DFT results

## OH-functionalized amorphous InGaZnO4 (6.9 groups/nm²), reaction O-H* + SiHCl3 → O-SiHCl2* + HCl (first ligand exchange), 1.16 nm² supercell
rev-vdW-DF2//r²SCAN+rVV10 results
remark: r2SCAN+rVV10 missed its lab check on barriers; a higher saddle may lie on the way; one patch of a glass that a learned potential made; other bonds change too
activation barrier (from the adsorbed state): 0.31 eV
overall barrier (largest rise from any state to a later one, desorption included): 0.44 eV

## silicon (Fd-3m), C_Si at the (111) extrinsic stacking fault, net charge 0 e
r²SCAN results
remark: not checked against measurements
segregation energy (on the site nearest the fault plane, negative if bound): 0.024 eV
segregation energy (on the lowest site near the fault, negative if bound): 0.005 eV
change in the fault energy per 1% of sites (estimated for a dilute random solution): -2.0 mJ/m²

## hydroxylated monoclinic ZrO2(-111), with 4.5 bridging OH per nm², MoO2Cl2 adsorbed on a full inhibitor layer of aniline (bound by aniline + OH* → C6H6N* + H2O; 2.3 per nm²), 1.33 nm² cell, gas at 10 Pa
transition-state theory on HSE06-D3(BJ)//r²SCAN+rVV10 results
remark: not checked against measurements; with estimated vibrations
log10 of the equilibrium fractional coverage by the intact molecule, ignoring reactions (400 °C): 0.0

## 4H-silicon carbide (P63mc), As-vacancy pair (AsSi–VC), 4H, q = -1, sites: C (4 Si at 1.89 Å) and Si (4 C at 1.89–1.90 Å)
r²SCAN results
remark: such values missed their lab check
initial-state C 1s binding-energy shift from the perfect crystal (mean over 2 atoms 3.9 Å from the defect's centre): -0.55 eV

## monoclinic hafnium oxide (P21/c), Te replacing O (TeO), oxygen site having 4 hafnium neighbours, mean distance 2.20 Å, excess of spin-up over spin-down worth 0 μB at charge +6 and 1 μB at charge +5
DD-r²SCAN results
remark: it has rearranged away from the named sites; one charge is never the lowest (negative U); an unsure charge correction
mass-weighted displacement ΔQ between the charge states (+6/+5): 6.88 amu^½ Å
largest displacement of an atom between the charge states (+6/+5): 1.03 Å

## wurtzite-type AlN with gadolinium substituted on 16.7% of the cation sites, (0001) film, +3% epitaxial strain, one Al40Gd8N48 SQS supercell
r²SCAN+rVV10 results
remark: this method missed its lab check
optical permittivity perpendicular to c: 4.90
optical permittivity along c: 5.00

## Al3Ni2 (P-3m1), W replacing Ni (WNi)
r²SCAN + defect scattering theory results
remark: not checked against measurements
residual resistivity in the dilute limit (averaged over directions): 57.8 μΩ cm per at.%
residual resistivity in the dilute limit (along a): 43.7 μΩ cm per at.%
residual resistivity in the dilute limit (along c): 85.9 μΩ cm per at.%

## H⁺ elimination from HOCH2CH2OH⁺ in vacuum to yield HOCHCH2OH, parent molecule: ethylene glycol
ωB97M-V//ωB97X-D3(BJ) results
remark: not checked against measurements
dissociation energy at 0 K: 7.91 eV

## [Sn(CH3N5)(OH)(H2O)2]⁺ in aqueous solution, seesaw, singlet, ligand bound by 1 ring N, protonated at ring N; ligand, in any protonation state: 5-aminotetrazolate
B3LYP-D4/C-PCM with 12 explicit outer waters results
mean bond length from Sn to the ligand's ring N: 2.336 Å
mean bond length from Sn to hydroxide: 2.090 Å
mean bond length from Sn to water: 2.539 Å
number of hydrogen bonds donated to the outer waters: 7
number of hydrogen bonds accepted from the outer waters: 3

## gas-phase dissociative electron attachment e⁻ + Zr(NEt2) → Zr⁻ + NEt2
r²SCAN-D4//ωB97X-D3(BJ) results
remark: not checked against measurements; a ground state's spin is unsure; an atom's spin-orbit lowering may be too small
thermochemical threshold energy at 0 K: 2.69 eV

## amorphous Al2O3 with 7.2 OH per nm², reaction PH3 → PH2* + H*, 1.11 nm² cell
r²SCAN+rVV10 results
remark: one patch of a glass that a learned potential made; the slab has a lower form
P-O distance at the transition state (a bond that the reaction forms): 1.97 Å
H-Al distance at the transition state (a bond that the reaction forms): 1.79 Å
P-H distance at the transition state (a bond that the reaction breaks): 1.70 Å
lower bound on the transition state's imaginary frequency: 413 cm-1

## amorphous oxide with a metal composition of In:Ga:Zn = 3:2:1, O atom (bonded to 1 In and 2 Ga; 3.47 Å from the defect) at interstitial H (charge +1; as a hydroxyl; nearest metals Ga at 2.4 Å, Zn at 2.5 Å, Ga at 3.1 Å, In at 3.2 Å and Zn at 3.7 Å)
LAK on r²SCAN geometries results
remark: such values missed their lab check; a learned potential made the glass
quadrupole coupling C_Q of ¹⁷O: 5.83 MHz

## a-GaZnO (Ga:Zn = 1:1), Ga atom (with a share of the trapped electrons; neighbours O at 1.88, 1.90 and 1.98 Å; nearest metal Zn at 2.33 Å; 4.4 Å from the defect) at interstitial H (charge -1; as a hydroxyl; nearest metals Zn at 2.3 Å, Ga at 2.3 Å, Ga at 2.5 Å, Ga at 3.2 Å and Zn at 3.3 Å)
LAK on r²SCAN geometries results
remark: such values missed their lab check; a learned potential made the glass; it may ionize in a larger cell; metals trap two of the electrons, and in HSE06 such forms are almost never as stable as charge +1; includes a lasting rearrangement of the glass
quadrupole coupling C_Q of ⁷¹Ga: -22.3 MHz
field-gradient asymmetry η: 0.19

## NiAs-type SnCu (P63/mmc), crystal structure from r2SCAN
LAK + Boltzmann transport with a constant mean free path results
remark: the same calculation in r2SCAN missed its lab check
apparent carrier density from the size of the mean Hall coefficient at 295 K: 15.1 ×10²² cm⁻³
Hall mobility at 295 K per nm of mean free path: 0.431 cm²/(V s)

## germanium (Fd-3m), compressed along the [111] axis, cell otherwise free to relax
r²SCAN results
strain energy (at 12% compressive strain): 166.4 meV/atom
strain energy (at 14% compressive strain): 225.2 meV/atom
strain energy (at 16% compressive strain): 290.9 meV/atom
strain energy (at 17.4% compressive strain): 339.9 meV/atom
strain energy (at 18% compressive strain): 360.7 meV/atom
strain energy (at 19% compressive strain): 395.7 meV/atom

## free pair of neutral neon and yttrium atoms, lowest unrestricted SCF solution located
scalar-relativistic r²SCAN results
net number of unpaired spins (0.5 Å apart): 1
net number of unpaired spins (0.6 Å apart): 1
net number of unpaired spins (0.7 Å apart): 3
net number of unpaired spins (0.8 Å apart): 3
net number of unpaired spins (0.9 Å apart): 3
net number of unpaired spins (1 Å apart): 1

## gaseous Sn(SH)2, name: bis(sulfanyl)tin
ωB97M-V//ωB97X-D3(BJ) results
ground-state spin multiplicity: 1

## dimolybdenum nitride (I41/amd), Ru replacing N (RuN), rich limits from the elemental reference phases or the onset of spontaneous vacancy formation, neglecting secondary compound phases
optB86b-vdW on r²SCAN geometries results
remark: not checked against measurements; the host's order may not be its lowest; the perfect host can distort, which makes this less sure
solution energy (Mo-rich, Ru from bulk Ru): 5.84 eV
solution energy (N-rich, Ru from bulk Ru): 6.34 eV

## rock-salt zirconium carbide, crystal structure from r2SCAN
r²SCAN results
product ρλ of resistivity and mean free path (constant mean free path): 32.3 ×10⁻¹⁶ Ω m²

## CN* on Ir(211), surface cell area 1.09 nm²
optB88-vdW//rev-vdW-DF2 results
remark: the surface itself rearranges
mean formation energy per adsorbate (14.6 per nm², against CH4(g), NH3(g) and H2(g)): 2.95 eV

## gaseous GeMe3(NEtMe)⁺, doublet, cation of: (ethylmethylamino)trimethylgermane
ωB97X-D3(BJ) results
Hirshfeld charge on the Ge atom: 0.49 e
Hirshfeld charge on each methyl ligand: 0.00 e
Hirshfeld charge on the ethylmethylamido ligand: 0.51 e
Hirshfeld spin population on the Ge atom: 0.02
Hirshfeld spin population on each methyl ligand: 0
Hirshfeld spin population on the ethylmethylamido ligand: 0.94

## amorphous SiO2 with 4.1 OH per nm², reaction [C2H3O2]* + MoO2Cl2 → Cl* + [C2H3O2]MoO2Cl at a full inhibitor layer of acetic acid (bound by AcOH + OH* → C2H3O2* + H2O; 3.4 per nm²), 1.45 nm² cell, gas at 10 Pa
transition-state theory on ωB97M-V//r²SCAN+rVV10 results
remark: not checked against measurements; a higher saddle may lie on the way; an unconfirmed saddle; one patch of a glass that a learned potential made; the by-product is still bonded; the slab has a lower form; with estimated vibrations
log10 of the net rate per site in s⁻¹, ignoring competing reactions (250 °C): -7.9
log10 of the net rate per site in s⁻¹, ignoring competing reactions (400 °C): -6.3
log10 of the net rate per site in s⁻¹, ignoring competing reactions (550 °C): -5.2

## an O vacancy near the interface of amorphous Al2O3 on amorphous InGa3Zn2O8, 3.2 Å into the amorphous Al2O3 from interface 1, at a site bonded to 4 Al
TASK results
remark: one site in one model; shallow levels aren't counted; a lower structure may be missing
stable charge across the gap of amorphous InGa3Zn2O8: 2 e

## osmium (P63/mmc), interstitial H (H_i) diffusion, at the highest-energy saddle point for 3D diffusion, H coordinated by 3 Os
r²SCAN results
shortest H-Os distance: 1.67 Å
distance of H from the nearest ideal Os site: 1.55 Å
length of H's hop: 1.69 Å

## bare Cu(111) surface, ordered monolayer of the phosphonic acid C6H7O3P (R-PO(OH)2 → RPO3H* + ½ H2, R = phenyl), grafting density 4.55 molecules/nm², 2 per simulation cell
BEEF-vdW on rev-vdW-DF2 geometries results
remark: this kind of calculation missed its lab check; such changes were mostly too negative
change in work function on coating: -1.02 eV

## La interstitial in a-SiO2, total cell charge +2, mean over cells of the lowest-energy site
r²SCAN results
remark: a learned potential made the glass; charge or spin leaves the guest in some cells
Bader charge of La: 2.15 e
net spin moment: 1 μB

## a shorted capacitor of polar (Pca21) Hf0.5Zr0.5O2 (001) between W(110) electrodes, 10 cation planes thick, ordered alloy, bcc W strained to fit the film, abrupt single-domain model, polarization counted from cubic fluorite
r²SCAN+rVV10 results
remark: the same calculation in HSE06 missed its lab check
electron barrier (interface that the polarization points away from): 1.55 eV
electron barrier (interface that the polarization points toward): 1.92 eV
hole barrier (interface that the polarization points away from): 3.06 eV
hole barrier (interface that the polarization points toward): 2.68 eV

## clean (100) surface of TiN, bis(ethylcyclopentadienyl)ruthenium adsorbed on a full inhibitor layer of butanethiol (bound by BuSH → C4H9S* + ½ H2; 5.6 per nm²), less one molecule per cell,, 1.78 nm² surface unit cell, gas-phase pressure of 10 Pa
transition-state theory on r²SCAN+rVV10 results
remark: not checked against measurements; the reference layer relaxed to a lower form; with estimated vibrations
log10 of the equilibrium fractional coverage by the intact molecule, ignoring reactions (250 °C): -9.2

## pristine CoSi2(111) terminated by a complete Si–Co–Si triple layer, reacted SiH(NMe2)3 (split into C6H18N3Si (on Co and Si) and H (on Co)), areal coverage of 0.91 per square nanometer
r²SCAN on r²SCAN+rVV10 geometries results
remark: other products may be lower
work function with the adsorbate: 3.21 eV

## amorphous WO3 with 4.1 OH per nm² (a model of tungsten's native oxide), MoO2Cl2 adsorbed on a full inhibitor layer of butanethiol (bound by BuSH + OH* → C4H9S* + H2O; 4.1 per nm²), less one molecule per cell,, 1.46 nm² cell, gas at 10 Pa
transition-state theory on r²SCAN+rVV10 results
remark: not checked against measurements; one patch of a glass that a learned potential made; with estimated vibrations
log10 of the equilibrium fractional coverage by the intact molecule, ignoring reactions (400 °C): -7.5

## gold (Fm-3m), free-standing (111) slab, 2.38 nm thick,, 10 monolayers, 300 K, transport along [1-21]
PBEsol on rescaled r²SCAN geometries results
remark: not checked against measurements
ballistic conductance per width (Fermi level shifted by -0.2 eV): 25.4 G₀/nm
ballistic conductance per width (Fermi level shifted by -0.1 eV): 25.7 G₀/nm
ballistic conductance per width (Fermi level shifted by +0.1 eV): 26.3 G₀/nm
ballistic conductance per width (Fermi level shifted by +0.2 eV): 26.6 G₀/nm

## β-phase Ga2O3 (C2/m) doped on Ga sites to Mo/(Mo + Ga) = 2.5 at.% (9.5×10²⁰ Mo atoms/cm³), ordered neutral dopants, site CN = 6 (O neighbors), undoped-host lattice (r2SCAN), w/o SOC
LAK on r²SCAN geometries results
remark: not checked against measurements
mean energy of the minority-spin Mo d level in the conduction band (above the valence band edge): 5.76 eV
bottom of the minority-spin Mo d level in the conduction band (above the valence band edge): 5.48 eV
top of the minority-spin Mo d level in the conduction band (above the valence band edge): 6.04 eV
filling of the minority-spin Mo d level in the conduction band: 0.0 %
share on Mo of the minority-spin Mo d level in the conduction band: 68 %